V2Co3Ga3 (space group Immm) / LDA / formation energy per atom -0.35 eV per atom
beta-MoB2 (space group R-3m) / r²SCAN / formation energy per atom -0.45 eV per atom; vs expt.: MoB2 (hexagonal, P6/mmm): formation enthalpy = -96.2 kJ/mol (298 K)
gallium tantalum oxide (GaTaO4) (space group Pnc2) / Boltzmann equation in r²SCAN / off-diagonal share of the lattice thermal conductivity at 300 K from r2SCAN Boltzmann transport 7.39 % / lattice thermal conductivity anisotropy ratio κ_max/κ_min at 300 K (BTE, r2SCAN) 1.50 / lowest principal lattice thermal conductivity at 300 K from the phonon Boltzmann equation with r2SCAN force constants 5.04 W/(m·K) / average relative linewidth ⟨Γ/ω⟩ at 300 K from the r2SCAN phonon Boltzmann equation 2.49 % / orientationally averaged κ_lat at 300 K from r2SCAN 6.69 W/(m·K)
Na5Fe3As2O10 (space group P1) / r²SCAN+U / shear elastic modulus 55 GPa / Young's modulus 137 GPa